Compound & Symmetry & Functional & Result \\
\hline
Mn2TiGa & Fm-3m & r2SCAN meta-GGA & Bader volume averaged over Mn sites 14.5 Å3; Bader volume averaged over Ti sites 11.3 Å3; Bader volume averaged over Ga sites 16.7 Å3 \\
intermetallic CaTiPd₆ & P4/mmm, tetragonal & r2SCAN meta-GGA & Bader volume averaged over Ca sites 11.4 Å3; Bader volume averaged over Ti sites 9.6 Å3; Bader volume averaged over Pd sites 17.7 Å3 \\
cobalt nickel germanide (Co₂Ni₈Ge) & C2/m, monoclinic & r2SCAN meta-GGA & Bader volume averaged over Co sites 10.4 Å3; Bader volume averaged over Ni sites 10.7 Å3; Bader volume averaged over Ge sites 12.4 Å3 \\
Ta2V3Fe & R-3m & r2SCAN meta-GGA & Bader volume averaged over Ta sites 17.1 Å3; Bader volume averaged over V sites 12.2 Å3; Bader volume averaged over Fe sites 15.6 Å3 \\
intermetallic HfCr₂Ga₄ & I4/mmm, tetragonal & r2SCAN meta-GGA & Bader volume averaged over Hf sites 15.7 Å3; Bader volume averaged over Cr sites 12.4 Å3; Bader volume averaged over Ga sites 17.1 Å3 \\
lanthanum yttrium sulfide (LaY₂S₃) & P-3m1, trigonal & r2SCAN meta-GGA & Bader volume averaged over La sites 22.9 Å3; Bader volume averaged over Y sites 15.3 Å3; Bader volume averaged over S sites 27.2 Å3 \\
CaCoOsO6 & P312 & r²SCAN+U & Bader volume averaged over Ca sites 12.4 Å3; Bader volume averaged over Co sites 7.0 Å3; Bader volume averaged over Os sites 9.6 Å3; Bader volume averaged over O sites 13.2 Å3 \\
intermetallic IrPdAl₂ & P4/mmm, tetragonal & r2SCAN meta-GGA & Bader volume averaged over Ir sites 25.2 Å3; Bader volume averaged over Pd sites 20.0 Å3; Bader volume averaged over Al sites 5.0 Å3 \\
lanthanum zinc silicide (LaZnSi) & Pmmm, orthorhombic & r2SCAN meta-GGA & Bader volume averaged over La sites 23.6 Å3; Bader volume averaged over Zn sites 20.0 Å3; Bader volume averaged over Si sites 23.8 Å3 \\
Au5Al2Sn2 & P-1 & r2SCAN meta-GGA & Bader volume averaged over Au sites 26.5 Å3; Bader volume averaged over Al sites 7.4 Å3; Bader volume averaged over Sn sites 20.9 Å3 \\
TlFe(SeO₄)₂ & R-3, rhombohedral & r²SCAN+U & Bader volume averaged over Tl sites 31.4 Å3; Bader volume averaged over Fe sites 7.5 Å3; Bader volume averaged over Se sites 8.2 Å3; Bader volume averaged over O sites 15.6 Å3 \\
intermetallic Ba₂ZnSn₂ & C2/m, monoclinic & r2SCAN meta-GGA & Bader volume averaged over Ba sites 31.4 Å3; Bader volume averaged over Zn sites 25.7 Å3; Bader volume averaged over Sn sites 42.8 Å3 \\
intermetallic FeCoAl₂ & P4/mmm, tetragonal & r2SCAN meta-GGA & Bader volume averaged over Fe sites 18.1 Å3; Bader volume averaged over Co sites 17.7 Å3; Bader volume averaged over Al sites 5.6 Å3 \\
LiCeO2 & P21/c & r²SCAN+U & Bader volume averaged over Li sites 3.1 Å3; Bader volume averaged over Ce sites 17.6 Å3; Bader volume averaged over O sites 15.1 Å3 \\
intermetallic Ag₂Zn₂Al & C2/c, monoclinic & r2SCAN meta-GGA & Bader volume averaged over Ag sites 18.7 Å3; Bader volume averaged over Zn sites 14.3 Å3; Bader volume averaged over Al sites 11.7 Å3 \\
Cu3Sb(PO4)4 & Pm & r2SCAN meta-GGA & Bader volume averaged over Cu sites 8.9 Å3; Bader volume averaged over Sb sites 9.3 Å3; Bader volume averaged over P sites 2.8 Å3; Bader volume averaged over O sites 14.0 Å3 \\
intermetallic InSn₂Bi & I4/mmm, tetragonal & r²SCAN+rVV10 & Bader volume averaged over In sites 26.1 Å3; Bader volume averaged over Sn sites 29.3 Å3; Bader volume averaged over Bi sites 32.5 Å3 \\
intermetallic Ti₅Mo & P4/mmm, tetragonal & r2SCAN meta-GGA & Bader volume averaged over Ti sites 15.9 Å3; Bader volume averaged over Mo sites 22.8 Å3 \\
intermetallic Pd₂MnSn & Fm-3m, cubic & r2SCAN meta-GGA & Bader volume averaged over Pd sites 18.2 Å3; Bader volume averaged over Mn sites 11.6 Å3; Bader volume averaged over Sn sites 17.2 Å3 \\
intermetallic Ti₃Ta₂Nb₇ & Immm, orthorhombic & r2SCAN meta-GGA & Bader volume averaged over Ti sites 12.1 Å3; Bader volume averaged over Ta sites 21.4 Å3; Bader volume averaged over Nb sites 19.2 Å3 \\
intermetallic La₂Ag₃In & Fmmm, orthorhombic & r2SCAN meta-GGA & Bader volume averaged over La sites 23.8 Å3; Bader volume averaged over Ag sites 25.5 Å3; Bader volume averaged over In sites 27.4 Å3 \\
KVTeO₅ & P2₁/c, monoclinic & r2SCAN meta-GGA & Bader volume averaged over K sites 18.4 Å3; Bader volume averaged over V sites 7.7 Å3; Bader volume averaged over Te sites 16.7 Å3; Bader volume averaged over O sites 16.1 Å3 \\
intermetallic Mg₂MnAu₈ & C2/m, monoclinic & r2SCAN meta-GGA & Bader volume averaged over Mg sites 5.5 Å3; Bader volume averaged over Mn sites 11.2 Å3; Bader volume averaged over Au sites 20.9 Å3 \\
ytterbium palladium germanide (YbPdGe) & Imm2, orthorhombic & r2SCAN meta-GGA & Bader volume averaged over Yb sites 15.6 Å3; Bader volume averaged over Pd sites 21.9 Å3; Bader volume averaged over Ge sites 20.3 Å3 \\
Ba3GaO & Pm-3m & r²SCAN+rVV10 & Bader volume averaged over Ba sites 30.1 Å3; Bader volume averaged over Ga sites 51.3 Å3; Bader volume averaged over O sites 15.8 Å3 \\
silver gold germanide (Ag₄Au₃Ge) & Immm, orthorhombic & r2SCAN meta-GGA & Bader volume averaged over Ag sites 16.5 Å3; Bader volume averaged over Au sites 19.4 Å3; Bader volume averaged over Ge sites 16.4 Å3 \\
lanthanum iridium copper phosphide (La₂Ir₄CuP₃) & P-4m2, tetragonal & r2SCAN meta-GGA & Bader volume averaged over La sites 18.8 Å3; Bader volume averaged over Ir sites 19.2 Å3; Bader volume averaged over Cu sites 11.5 Å3; Bader volume averaged over P sites 14.6 Å3 \\
actinium scandium iridium oxide (AcScIrO₆) & P312, trigonal & r2SCAN meta-GGA & Bader volume averaged over Sc sites 8.3 Å3; Bader volume averaged over Ac sites 22.8 Å3; Bader volume averaged over Ir sites 10.6 Å3; Bader volume averaged over O sites 14.9 Å3 \\
intermetallic Y₆Ru₅Pt & Immm, orthorhombic & r2SCAN meta-GGA & Bader volume averaged over Y sites 14.3 Å3; Bader volume averaged over Ru sites 24.8 Å3; Bader volume averaged over Pt sites 27.2 Å3 \\
Tl4GeSe4 & C2/c & r²SCAN+rVV10 & Bader volume averaged over Tl sites 30.0 Å3; Bader volume averaged over Ge sites 15.1 Å3; Bader volume averaged over Se sites 32.1 Å3 \\
vanadium gallium silicide (V₆GaSi) & Pm-3, cubic & r2SCAN meta-GGA & Bader volume averaged over V sites 11.7 Å3; Bader volume averaged over Ga sites 17.0 Å3; Bader volume averaged over Si sites 17.7 Å3 \\
B-phase VO₂ & - & r²SCAN+U & Bader volume averaged over V sites 7.1 Å3; Bader volume averaged over O sites 13.3 Å3 \\